- Nb2Mo2CN2 (Imm2): LDA electronic DOS in a window of about ±0.2 eV centered on the Fermi energy 0.429 states/eV per atom
- PtTi$_2$Si$_2$ (P4/mbm): LDA electronic DOS in a window of about ±0.2 eV centered on the Fermi energy 0.627 states/eV per atom
- GaCuPt$_2$ (P4/mmm): PBEsol electronic DOS in a window of about ±0.2 eV centered on the Fermi energy 0.196 states/eV per atom, avg. Fermi velocity v$_F$ 5.636 10⁵ m/s, Drude ħω_p (rms average over x, y and z) 3.941 eV, ω$_p$ (basal plane) 3.563 eV, bare c-axis plasma frequency ω$_p$,c 4.604 eV, direction-averaged resistivity scaling figure of merit (ρ$_{0λ}$) 21.51 10⁻¹⁶ Ω m²
- YGaAl2 (P4/mmm): MS-B86bl electronic DOS in a window of about ±0.2 eV centered on the Fermi energy 0.397 states/eV per atom
- PbSi$_3$Ge$_4$ (R3m), (0001) in-plane biaxial strain of -2.25%, no out-of-plane cell relaxation: v2-sregTM electronic DOS in a window of about ±0.2 eV centered on the Fermi energy 0.164 states/eV per atom
- CrWTiC$_3$ (P3m1), fixed TiWTaC$_3$ cell: HSE06 electronic DOS in a window of about ±0.2 eV centered on the Fermi energy 0.196 states/eV per atom, spin polarization near the Fermi level 23.73 %, highest spin moment of any atom 2.604 Bohr magnetons
- AuNi$_2$Pt$_3$ (P4/mmm), under 2.5 GPa: PBEsol+SOC electronic DOS in a window of about ±0.2 eV centered on the Fermi energy 1.324 states/eV per atom, highest spin moment of any atom 0.567 Bohr magnetons, largest magnitude of the atomic orbital moment μ$_L$ 0.070 Bohr magnetons
- Al$_2$InNAs$_2$ (P3m1): PBEsol electronic DOS in a window of about ±0.2 eV centered on the Fermi energy 0.121 states/eV per atom, elastic stiffness c11 70.66 GPa, elastic stiffness c12 88.56 GPa, elastic stiffness c13 54.42 GPa, elastic stiffness c33 177.3 GPa, elastic stiffness c44 27.00 GPa